Task: estimate the r²SCAN+rVV10 result for one H2O molecule in low-density amorphous form of SiO₂ (at one cell's lowest site, centred 2.69 Å from the nearest atom of the undisturbed glass, closest contact H to O 2.11 Å) (remark: not checked against measurements; the glass is a bond-switching model).
Answer: ΔE_sol (free gas → dissolved state, negative if exothermic) -0.48 eV and zero-point vibrational energy (ZPVE) correction to the solution energy 0.08 eV

Task: estimate the rev-vdW-DF2 result for CH₂N adsorbed on the N/Ti-terminated TiN(100) surface.
Answer: shortest N-Ti distance (adsorbate N, surface Ti) 1.94 angstrom, r_max(C–H), adsorbate-internal bonds 1.12 angstrom and intramolecular C–N bond length of the adsorbed species 1.26 angstrom